Computed values

Crystal & Space group & Case & Theory & Remark & Result \\
\hline
SrNiF$_{6}$ & R-3 & fixed CaNiF$_{6}$ cell & PBEsol & - & static k value 7.2 \\
Ge$_{2}$Sn$_{4}$SiC & Amm2 & ε_[100] = -0.8%, uniaxial & r2SCAN & - & N(E) within ~0.2 eV of E$_{F}$ 0.147 states/eV per atom; strain energy 0.492 meV atom⁻¹; uniaxial stress (+ tensile, − compressive) -0.665 GPa \\
δ-HfN & - & sheared by +5.4% between the [110] and [001] axes & r2SCAN & doubtful & strain energy 12.37 meV atom⁻¹ \\
B$_{5}$N$_{4}$P & I-4 & - & PET-MAD-S 1.6+D3(BJ) (machine-learned potential) & - & heat of formation -0.83 eV per atom \\
AuGeAs & P3m1 & - & PET-OMAD-S (machine-learned potential) & - & heat of formation 0.08 eV per atom \\
Cd2SeTe & P3m1 & - & LDA & - & average volume per atom 30.5 Å3/atom \\
PdSn$_{2}$ & Fm-3m & ε_[001] = +3%, uniaxial & HSE06 & doubtful: the k-mesh, or the interpolation on it, may be too coarse & lowest ω$_{opt}$(Γ) (< 0 if imaginary) 114.8 cm⁻¹ \\
MgAu$_{2}$ZnSn & P3m1 & - & r2SCAN & - & average volume per atom 19.9 Å3/atom \\